At the DFT (PBEsol) level, cubic Pd3 Yb1 [Pm-3m, cubic] shows a bulk modulus of 139 GPa.
At the HSE06 hybrid DFT level, the (110) surface of Ta2WAl [P4/mmm] (7.0 Å film) shows a density of states within about 0.2 eV of the Fermi level of 0.560 states/eV per atom.
At the r2SCAN+rVV10 level, FeSi2 [Cmce] shows a calculated widest gap near the Fermi level of 0.956 eV and a calculated gap between filled and empty levels of 0.956 eV. As measured, it has a band gap of 0.87 eV (β, orthorhombic, 298 K, direct).
According to DFT-LDA, the (101) tetragonal Sb1 Sc2 surface [P4/nmm, tetragonal] (film thickness 7.3 Å) (remark: doubtful: it includes the strain energy of another functional's geometry) has a surface energy of 1.6 J/m².
According to DFT-LDA, a lead-for-aluminum substitution in orthorhombic Al1 As5 B1 Ga3 [Imm2, orthorhombic] (1 out of 5) (remark: doubtful: it includes the strain energy of another functional's geometry) has a substitution energy of 2.1 eV.
According to rev-vdW-DF2, the (110) surface of NbW [Amm2] (8.3 Å film) (remark: doubtful: it includes the strain energy of another functional's geometry) has a surface energy of 3.3 J/m².
At the PET-OMat-S+D3(BJ) (machine-learned potential) level, the (010) monoclinic Ag1 In1 S1 Te1 surface [Cc, monoclinic] (film thickness 4.3 Å) shows a surface energy of 0.4 J/m².
At the PET-OMat-S (machine-learned potential) level, a neutral sulfur-on-germanium antisite defect in monoclinic Ge1 H2 S1 [Cm, monoclinic] (vs. pure elements, 36 atoms/cell) (remark: doubtful: it includes the strain energy of another functional's geometry) shows a formation energy of 2.4 eV.
At the rVV10 level, a two-dimensional crystal of trigonal Fe2 Te1 [P-3m1, trigonal] (2 monolayers) (remark: doubtful) shows a magnetocrystalline anisotropy (positive for an easy axis) of 0.179 meV/atom and a magnetocrystalline anisotropy per area of the film (positive for an easy axis) of 2.461 mJ/m².
At the r2SCAN+SOC level, a neutral platinum-on-palladium antisite defect in rhombohedral Pd1 Pt2 Rh1 Sc4 [R-3m, rhombohedral] (32 atoms per supercell) shows a density of states within about 0.4 eV of the Fermi level of 0.558 states/eV per atom.
At the HSE06 hybrid DFT level, F substituting for O in FrCuO [Cmcm] (12.5% F) shows a calculated widest gap near the Fermi level of 1.395 eV and a calculated gap between filled and empty levels of 0.000 eV.
According to rMS-RPBEl, triclinic Co3 Ge2 Mo1 Si2 [P1, triclinic] (remark: doubtful: it includes the strain energy of another functional's geometry) has an energy of mixing from MoCo3Si4 and MoCo3Ge4 in the R3 structure of 20.10 meV/atom.